First-principles data

According to r2SCAN, SrCu2Se2 in Pnma has an average QTAIM atomic volume of Sr of 18.8 Å³, an average QTAIM atomic volume of Cu of 14.2 Å³ and an average QTAIM atomic volume of Se of 27.4 Å³.

According to r2SCAN+U, Cs2V3MoF12 in R-3m has an average QTAIM atomic volume of Cs of 39.5 Å³, an average QTAIM atomic volume of V of 9.2 Å³, an average QTAIM atomic volume of Mo of 12.8 Å³ and an average QTAIM atomic volume of F of 15.1 Å³.

At the r2SCAN level, HfRhCu in Cmcm shows an average QTAIM atomic volume of Hf of 13.6 Å³, an average QTAIM atomic volume of Rh of 20.3 Å³ and an average QTAIM atomic volume of Cu of 13.5 Å³.

According to r2SCAN, AgBiW2O8 (silver bismuth tungstate) in C2/m has an average QTAIM atomic volume of Ag of 19.5 Å³, an average QTAIM atomic volume of Bi of 16.6 Å³, an average QTAIM atomic volume of W of 9.0 Å³ and an average QTAIM atomic volume of O of 13.3 Å³.

According to r2SCAN+rVV10, Sc2OCl2 in C2/m has an average QTAIM atomic volume of Sc of 14.4 Å³, an average QTAIM atomic volume of O of 12.7 Å³ and an average QTAIM atomic volume of Cl of 28.2 Å³.

At the r2SCAN+rVV10 level, KPbSb in P6_3mc shows an average QTAIM atomic volume of K of 23.5 Å³, an average QTAIM atomic volume of Pb of 42.1 Å³ and an average QTAIM atomic volume of Sb of 46.1 Å³.

At the r2SCAN level, Ti3MoPd in Cmcm shows an average QTAIM atomic volume of Ti of 11.9 Å³, an average QTAIM atomic volume of Mo of 21.3 Å³ and an average QTAIM atomic volume of Pd of 21.4 Å³.

At the r2SCAN level, Ag2GaSn in P2_1/m shows an average QTAIM atomic volume of Ag of 19.7 Å³, an average QTAIM atomic volume of Ga of 17.5 Å³ and an average QTAIM atomic volume of Sn of 24.2 Å³.